gas-phase ion-pair dissociation e⁻ + CuF(OH) → Cu(OH)⁺ + F⁻ + e⁻; CCSD(T)//ωB97X-D3(BJ) (remark: not checked against measurements); thermochemical threshold at 0 K: 9.85 eV
the gas-phase dissociative electron attachment e⁻ + Pd(OAc)2 → Pd(OAc)⁻ (rearranged) + OAc; r²SCAN-D4//ωB97X-D3(BJ) (remark: not checked against measurements); thermochemical threshold at 0 K: 2.26 eV
gas-phase ion-pair formation e⁻ + Si(vinyl)4 → Si(vinyl)3⁺ + C2H3⁻ + e⁻; CCSD(T)//ωB97X-D3(BJ) (remark: not checked against measurements); thermochemical threshold at 0 K: 9.53 eV
gas-phase dissociative electron attachment e⁻ + IrCp(C2Me2) → Ir(C2Me2) + Cp⁻, C2Me2: 2-butyne; ωB97M-V//ωB97X-D3(BJ) (remark: not checked against measurements); thermochemical threshold at 0 K: 3.15 eV
gas-phase dissociative electron attachment e⁻ + HNsBu2 → CH3CHNHCH(CH3)CH2CH3 + C2H5⁻, parent molecule: di-sec-butylamine; PBE0-D3(BJ)//ωB97X-D3(BJ) (remark: not checked against measurements); thermochemical threshold at 0 K: 3.53 eV
gas-phase dissociative ionization e⁻ + TiCpH2 → TiH2 + Cp⁺ + 2 e⁻; PBE0-D3(BJ)//ωB97X-D3(BJ) (remark: not checked against measurements); thermochemical threshold at 0 K: 12.28 eV
ionizing electron–AlH(OH) collision in the gas phase that yields the AlH cation, a neutral OH fragment and 2 free electrons; r²SCAN-D4//ωB97X-D3(BJ) (remark: not checked against measurements); thermochemical threshold at 0 K: 12.27 eV
gas-phase dissociative ionization e⁻ + AlF3(PMe3) → AlF2(PMe3)⁺ + F + 2 e⁻; B2GP-PLYP-D3(BJ)//ωB97X-D3(BJ) (remark: not checked against measurements); thermochemical threshold at 0 K: 12.62 eV